DFT results

When Zr2PbBaO6 (space group Amm2, No. 38) is calculated with MACE-MPA-0 (machine-learned potential), the lowest q = 0 optical phonon frequency ν_opt (minus sign if imaginary) is -37.07 cm^-1.